DFT results

Fe<sub>2</sub>CoNi<sub>3</sub>O<sub>8</sub> (R-3m) | rSCAN (remark: doubtful: it includes the strain energy of another functional's geometry) | alloy formation enthalpy from the Fd-3m parent compounds FeNi<sub>2</sub>O<sub>4</sub> and FeCo<sub>2</sub>O<sub>4</sub> -295.4 meV per atom